{"formula": "MgHg2Te3", "sg": "Imm2", "case": "(010) surface, 13.8 Å film", "xc": "DFT (LDA)", "E_vac − E_CBM [eV]": 4.69}
{"formula": "Cs2NaTiF6", "sg": "Fm-3m", "case": "(110) surface, 6.2 Å film", "xc": "HISS", "remark": "doubtful: this k-mesh is coarse for a metal", "E_vac − E_CBM [eV]": 1.42}
{"formula": "Al4NP3", "sg": "R3m, rhombohedral", "case": "(11-20) surface plane, 3.7 Å film", "xc": "BEEF-vdW", "E_vac − E_CBM [eV]": 3.75}
{"formula": "ScOI", "case": "bromine replacing iodine (BrI) (2-fold site) in a sheet, 25% Br", "xc": "optB88-vdW", "remark": "doubtful", "E_vac − E_CBM [eV]": 4.24}
{"formula": "In2HfSiO7", "sg": "Cm, monoclinic", "case": "(010) surface plane, 4.4 Å film", "xc": "DFT-PBEsol", "E_vac − E_CBM [eV]": 4.11}
{"formula": "YWN3", "sg": "C2/m, monoclinic", "case": "(010) surface plane, 5.3 Å film", "xc": "DFT (r2SCAN)", "E_vac − E_CBM [eV]": 4.40}
{"formula": "K4CdBi2", "sg": "R-3m, rhombohedral", "case": "(11-20) surface plane, 6.1 Å film", "xc": "N12-SX", "E_vac − E_CBM [eV]": 1.53}
{"formula": "InGa2As2Sb", "sg": "Imm2, orthorhombic", "case": "(100) surface plane, 6.3 Å film", "xc": "PBEsol+D3", "E_vac − E_CBM [eV]": 4.50}
{"formula": "BiSbSeTe2", "sg": "Cm", "case": "sheet, 2 layers", "xc": "HISS", "remark": "doubtful", "E_vac − E_CBM [eV]": 4.40}
{"formula": "pyrite-type ZnO2", "case": "(110) surface plane, 6.9 Å film", "xc": "DFT-PBEsol", "E_vac − E_CBM [eV]": 4.20}
{"formula": "TlNbOF4", "sg": "C2, monoclinic", "case": "(100) surface plane, 13.9 Å film", "xc": "HLE16", "E_vac − E_CBM [eV]": 6.50}
{"formula": "Tl2HgSnTe4", "sg": "I-42m, tetragonal", "case": "(100) surface plane, 8.4 Å film", "xc": "HISS+SOC", "E_vac − E_CBM [eV]": 4.40}
{"formula": "SrTlO2Br", "sg": "P21/m, monoclinic", "case": "(010) surface plane, 8.7 Å film", "xc": "DFT (r2SCAN)", "E_vac − E_CBM [eV]": 3.31}
{"formula": "pseudobrookite Sc2TiO5", "case": "(001) surface plane, 5.0 Å film", "xc": "DFT (LDA)", "E_vac − E_CBM [eV]": 2.21}
{"formula": "ordered In0.6Al0.4P0.8As0.2", "sg": "Imm2, orthorhombic", "case": "(010) surface plane, 4.1 Å film", "xc": "hybrid DFT (HSE06)", "E_vac − E_CBM [eV]": 3.41}
{"formula": "Al2BAs3", "case": "(010)-cut slab, about 11 Å thick (on the ordered crystal's own axes)", "xc": "HSE12s", "E_vac − E_CBM [eV]": 3.93}
{"formula": "Tl2HgGeTe4", "sg": "I-42m, tetragonal", "case": "(100) surface plane, 8.3 Å film", "xc": "N12", "E_vac − E_CBM [eV]": 3.79}
{"formula": "NiV2F12", "sg": "P-1", "case": "sheet, 1 layer", "xc": "rVV10", "E_vac − E_CBM [eV]": 7.11}
{"formula": "VHfTaO6", "sg": "P42nm", "case": "(100) surface, 4.7 Å film", "xc": "DFT-PBEsol", "E_vac − E_CBM [eV]": 4.25}
{"formula": "SrMgGe", "sg": "Pnma", "case": "(100) surface, 7.8 Å film", "xc": "hybrid DFT (HSE06)", "E_vac − E_CBM [eV]": 3.27}
{"formula": "TlCoCl3", "sg": "P63/mmc, hexagonal", "case": "(10-10) surface plane, 5.9 Å film", "xc": "DFT (r2SCAN)", "E_vac − E_CBM [eV]": 4.48}
{"formula": "BaMnF4", "sg": "Cmc21, orthorhombic", "case": "(010) surface plane, 15.1 Å film", "xc": "DFT (r2SCAN)", "remark": "not the ground state", "E_vac − E_CBM [eV]": 1.64}
{"formula": "KCNSe", "sg": "P21/c, monoclinic", "case": "(010) surface plane, 3.7 Å film", "xc": "DFT (LDA)", "E_vac − E_CBM [eV]": 1.87}
{"formula": "FrVTe2", "sg": "C2/c, monoclinic", "case": "(001) surface plane, 8.5 Å film", "xc": "HISS", "remark": "doubtful: this k-mesh is coarse for a metal", "E_vac − E_CBM [eV]": 3.62}